First-principles data

Formula; System; Method; Remark; Core-level Si 2p binding-energy shift (relative to the same atom without the defect) [eV]
SiO2/Si(001) stack; "Si atom (bonded to 1 N at 1.72 Å and 3 Si at 2.34 to 2.42 Å; bonded to the added N; 0.7 Å into the Si from the interface) at a Si dangling bond (backed by three Si, a model of the Pb1 centre) with added NH2 (charge 0; 0.6 Å into the amorphous SiO2 from the interface) in a stack"; r²SCAN ΔSCF on HSE06 geometries; "atoms' shifts narrowly missed their lab check; one small model of the interface; the frozen core made Si's shifts 12% too large in test molecules"; 0.24